{"formula": "NpO", "sg": "No. 225", "xc": "DFT (PBEsol)", "shear modulus (Hill average) [GPa]": 105.9, "Young's modulus (Hill average) [GPa]": 270.4, "elastic constant C11 [GPa]": 468.5, "elastic constant C12 [GPa]": 68.23, "elastic constant C44 [GPa]": 67.19, "largest spin moment on one atom [μB]": 2.773}
{"formula": "V6MoMn", "sg": "No. 123", "xc": "DFT (r2SCAN)", "density of states within about 0.4 eV of the Fermi level [states/eV per atom]": 1.200}
{"formula": "LaAuSi", "sg": "No. 194", "xc": "DFT (r2SCAN)", "density of states within about 0.4 eV of the Fermi level [states/eV per atom]": 0.481}
{"formula": "Pd2In3", "sg": "No. 164", "case": "calcium-on-indium substitution (CaIn) (11-fold site), 1/18 substitution", "xc": "PET-OMAD-S (machine-learned potential)", "substitution energy [eV]": -0.33}
{"formula": "HfTaTeSSe2", "sg": "C2/m", "xc": "r2SCAN+D3(BJ)", "density [g/cm³]": 7.636, "mean distance to the nearest neighbour [Å]": 2.597, "lattice constant a [Å]": 12.57, "lattice constant b [Å]": 7.218, "lattice constant c [Å]": 8.910, "β of the conventional cell [°]": 133.2}
{"formula": "MgZr3", "sg": "No. 123", "case": "niobium-on-zirconium substitution (NbZr) (next to 12 Zr), 1/27 substitution", "xc": "DFT (r2SCAN)", "lattice constant a [Å]": 3.147, "lattice constant c [Å]": 9.279, "mean distance from the doped site to its 12 nearest neighbours [Å]": 3.123, "change in volume per atom [%]": -0.605}
{"formula": "VWIr2", "sg": "No. 123", "case": "neutral vacancy on the iridium sublattice (v_Ir), 32-atom host supercell", "xc": "r2SCAN+SOC", "density of states within about 0.4 eV of the Fermi level [states/eV per atom]": 0.748}
{"formula": "Ti5Ni3", "sg": "No. 229", "xc": "WC", "remark": "doubtful: the average over energy may be far from the value at the Fermi level itself, and can even change the other way", "density of states within about 0.4 eV of the Fermi level [states/eV per atom]": 1.502}
{"formula": "Al4P3As", "sg": "Pmm2", "xc": "DFT (LDA)", "calculated widest gap near the Fermi level [eV]": 1.245, "calculated gap between filled and empty levels [eV]": 1.245}
{"formula": "WMoS2Te2", "sg": "Pm", "xc": "DFT (LDA)", "hole mass (harmonic mean over directions) [m_e]": 0.858}
{"formula": "Pd3AuZn4", "sg": "No. 123", "xc": "PET-OMat-S (machine-learned potential)", "formation energy [eV per atom]": -0.48}
{"formula": "Y2PtPd3In2", "sg": "No. 156", "case": "germanium-on-indium substitution (GeIn) (next to 6 Pd), 1/8 substitution", "xc": "DFT (r2SCAN)", "substitution energy [eV]": 0.15}
{"formula": "ordered Mg0.25Cd0.75Se", "sg": "No. 215", "xc": "vdW-DF3-opt1", "electron effective mass [electron masses]": 0.09}
{"formula": "CaYPd8B2", "sg": "P-31m", "case": "neutral B vacancy, 36-atom cell, from the pure elements", "xc": "DFT (PBEsol)", "formation energy [eV]": 1.20}
{"formula": "CuGaOS", "sg": "No. 14", "case": "(001) facet, t_film = 8.8 Å", "xc": "r2SCAN+SOC", "ionization energy [eV]": 5.24}
{"formula": "Pd6Cu2Ge", "sg": "No. 189", "xc": "DFT (r2SCAN)", "lattice constant a [Å]": 7.249, "lattice constant c [Å]": 2.810}
{"formula": "Y3Sc4N7", "sg": "R-3m", "case": "neutral Y-on-Sc antisite (site 1 of 2), 42-atom cell, from the pure elements", "xc": "DFT (r2SCAN)", "formation energy [eV]": 0.56}
{"formula": "CoPt", "sg": "No. 141", "xc": "DFT (PBEsol)", "lattice constant a [Å]": 3.715, "lattice constant c [Å]": 7.514, "density [g/cm³]": 16.27, "mean distance to the nearest neighbour [Å]": 2.627, "shortest distance between two atoms [Å]": 2.627, "observed": "CoPt (P4/mmm): density = 15.5 g/cm³ (permanent magnet grade)"}
{"formula": "Ca2CoC", "sg": "I-42d", "xc": "r2SCAN+SOC", "density of states within about 0.4 eV of the Fermi level [states/eV per atom]": 0.586}
{"formula": "Hf2Mn3Ga", "sg": "R-3m", "case": "neutral Hf-on-Mn antisite, 24-atom cell, from the pure elements", "xc": "r2SCAN-L", "remark": "doubtful: it includes the strain energy of another functional's geometry", "formation energy [eV]": 1.54}
{"formula": "Sc3SnO", "sg": "No. 12", "case": "bismuth-on-tin substitution (BiSn), 1/6 substitution", "xc": "DFT (r2SCAN)", "substitution energy [eV]": 0.68}
{"formula": "LaZn2In", "sg": "No. 51", "case": "(001) facet, t_film = 23.0 Å", "xc": "DFT (PBEsol)", "calculated band gap [eV]": 0.00}
{"formula": "Ni2Au3CuSn6", "sg": "No. 164", "case": "neutral gold on the tin site (AuSn) (site 3 of 3), supercell size: 36 atoms, reference: pure elements", "xc": "DFT (PBEsol)", "formation energy [eV]": 0.91}
{"formula": "Li2MnSnSe4", "sg": "No. 82", "case": "neutral native selenium interstitial (Se_i), supercell size: 32 atoms, reference: pure elements", "xc": "MACE-MPA-0 (machine-learned potential)", "formation energy [eV]": 1.19}